Computed values

Co6 Ge5 Si1 Ti1 [#183], 5 GPa by DFT-PBEsol → magnetic moment 0.0 μ_B/atom
Nb1 Se5 Ta1 [#6] by DFT-PBEsol → electronic DOS in a window of about ±0.2 eV centered on the Fermi energy 0.611 states/eV per atom
InSb-I, under uniaxial strain of +2% in the [001] direction by revTPSS → calculated E_g 0.0 eV [measured: unstrained InSb (sphalerite, F-43m): band gap = 0.17 eV (300 K, direct)]
cubic Ba2YTaO6, [110] axis strained by +2%, remaining dimensions unchanged by DFT-PBE → static dielectric constant ε_0 81 [measured: unstrained Ba2YTaO6 (Fm-3m): static permittivity = 37.3 (ceramic, microwave frequency)]
V2WMoS8 [P-6m2], -1% biaxial strain in the (0001) plane by PBE+D3(BJ) → electronic DOS in a window of about ±0.4 eV centered on the Fermi energy 0.306 states/eV per atom, degree of spin polarisation around E_F -16.15 %, maximum site-projected spin moment 0.658 μ_B, total energy per atom referenced to zero strain 3.008 meV atom⁻¹, mean biaxial stress (tension positive) -2.682 GPa
ordered InP0.5As0.5 [#156], under uniaxial strain of -1.5% in the [0001] direction by PW91 → calculated min. direct gap 0.193 eV
Co1 Mn2 Ni1 [#123] by MACE-MPA-0 (machine-learned potential) → frequency of the lowest Γ-point optical mode (negative values denote imaginary frequencies) 177.3 cm-1
ZnSe [P63mc], on the lattice of ZnS by RPBE → calculated E_g 2.2 eV [measured: unstrained ZnSe (F-43m): band gap = 2.58 eV (298 K)]
ZnSiO3 [C2/m], -2.25% uniaxial strain along [010] by DFT-PBEsol (remark: doubtful) → direction-averaged hole mass m_h (harmonic mean) 1.197 m_0
B1 Hf1 Ru1 [#189] by MACE-MPA-0 (machine-learned potential) → G_H 116.0 GPa, Young's modulus (Voigt–Reuss–Hill average) 295.3 GPa, C11 379.6 GPa, C12 133.5 GPa, C13 149.0 GPa, C33 324.6 GPa
Ge1 Ni1 Pd1 Si1 [#6], biaxially strained by +1.5% in the (001) plane by DFT-PBE → average volume per atom 15 Å^3/atom
Fe2 Mn2 Ni3 Pt1 [#38] by WC → electronic DOS in a window of about ±0.2 eV centered on the Fermi energy 0.899 states/eV per atom, degree of spin polarisation around E_F -28.34 %, maximum site-projected spin moment 3.090 μ_B